At the DFT-HSE06 level, an O-vacancy defect close to the Al₂O₃-on-InP(001) interface (InP termination: In) (0.1 Å into the amorphous Al2O3 from interface 1, the upper cation-terminated (001) face of InP against Al2O3, at a site bonded to 1 Al + 2 In) (remark: one site in one model; a metastable level; includes a wider rearrangement of the stack; not converged with the cell's size; a lower structure may be missing; this method missed its lab check; includes rebonding) shows a vertical transition level relative to the valence band maximum of InP, q = +2 → +1 of 1.58 eV, an ionic relaxation energy in charge state +1 after a vertical transition from charge state +2 of 1.00 eV and a ΔQ = (Σ m_i ΔR_i²)^½ between charge states +2 and +1 of 8.0 amu^½ Å.